DFT results

1. zinc-blende InAs [F-43m], Au on In's site, with the pure elements as reservoirs: r²SCAN+rVV10 with HSE06 band edges (remark: not checked against measurements) formation energy with the Fermi level at midgap 2.40 eV, favored charge state for the Fermi level at the gap center 0.00 e
2. In-Ga-O in the amorphous phase (In:Ga at. ratio 3:1), In atom (bonded to 5 O; 2.49 Å from the defect) at interstitial H (charge -1; as a hydroxyl; nearest metals In at 2.5 Å, In at 2.5 Å, In at 2.8 Å, In at 3.0 Å and In at 3.1 Å): HSE06 on r²SCAN geometries (remark: such values missed their lab check, which had only other elements; a learned potential made the glass; it may ionize in a larger cell; metals trap two of the electrons, and in HSE06 such forms are almost never as stable as charge +1; includes a lasting rearrangement of the glass; the sign means little, as η is near 1) C_Q (e²qQ/h) of ¹¹⁵In -190 MHz
3. P21/c ZrO2 with 6.25% of the cations replaced by Al, charge-balanced by O vacancies at 1.56% site concentration, -3% biaxial strain relative to the polar phase's (001) plane, lowest-energy orientation for this phase, one Zr30Al2O63 SQS cell: r²SCAN+rVV10 (remark: not checked against measurements) mean static k value at fixed strain 18.7, static relative permittivity perpendicular to the film plane, strain held fixed, long axis along the normal and twofold axis lying in the plane 15.9, average high-frequency dielectric constant ε_∞ 4.81, lowest principal static dielectric constant at constant strain 15.5, ε_2^S (static, ε_1^S ≤ ε_2^S ≤ ε_3^S, principal values) 19.4, largest principal static relative permittivity ε^S 21.2
4. Al(N(CH3)2)(CH3)/Al3Ti(110) (Al-terminated): RPBE//rev-vdW-DF2 (remark: the same calculation in rev-vdW-DF2 missed its lab check) reaction energy to form it from solid aluminum and gaseous CH4, NH3 and H2 1.86 eV